Calculated properties

## the aqueous cleavage of the Si-O bond of SiF3-OGa(OH)2(H2O) (a cluster model of a silicate of Ga) by HF, 3 further explicit waters, etchant at 1 mol/L, associative path
PBE0-D3(BJ)/SMD//B3LYP-D4 results
remark: this method missed its lab check; in ωB97M-V/SMD it lies below a neighboring minimum, so is no barrier from that side; includes the metal's uptake of water; the metal may hold too few waters; forms with a further bridge, which can be much lower, were left out
Gibbs free energy of the fourth transition state (H transfer) relative to the separated reactants at 25 °C: -21.1 kJ mol⁻¹

## aqueous cleavage of the Si-Sb bond of SiF3-SbH2 (a cluster model of antimony-doped silicon) by F⁻, microsolvated by 3 extra waters, 1 mol/L etchant, associative route
r²SCAN-D4/SMD//B3LYP-D4 results
remark: this method missed its lab check
Gibbs free energy of the fourth transition state (H transfer) relative to the separated reactants at 25 °C: -21.0 kJ mol⁻¹
Gibbs free energy of the product complex relative to the separated reactants at 25 °C: -103.2 kJ mol⁻¹

## aqueous cleavage of the Si-O bond of SiF3-OAl(OH)3⁻ (a cluster model of a silicate of Al) by F⁻, microsolvated by 3 extra waters, 1 mol/L etchant, associative route
ωB97M-V/C-PCM//B3LYP-D4 results
remark: this method missed its lab check; continuum solvation is poor at so high a charge; includes the metal's uptake of water; the metal may hold too few waters; forms with a further bridge, which can be much lower, were left out
fourth transition-state free energy with respect to infinitely separated reactants (silicon–oxygen bond cleavage, 25 °C): 35.5 kJ mol⁻¹
Gibbs free energy of the product complex relative to the separated reactants at 25 °C: 8.5 kJ mol⁻¹

## the aqueous cleavage of the Ge-N bond of GeF3-NH2 (a cluster model of the oxidised surface of a nitride of Ge) by F⁻, 3 further explicit waters, etchant at 1 mol/L, associative path
ωB97M-V/C-PCM//B3LYP-D4 results
remark: this method missed its lab check
ΔG(TS4) vs. separated reactants (Ge-F formation, 25 °C): -39.8 kJ mol⁻¹
G_rel of the 4th intermediate (adduct, 25 °C, separated reactants as reference): -116.3 kJ mol⁻¹
Gibbs free energy at 25 °C of the fifth transition structure (breaking Ge–N bond) referenced to the infinitely separated reactants: -49.8 kJ mol⁻¹
Gibbs free energy of the product complex relative to the separated reactants at 25 °C: -99.8 kJ mol⁻¹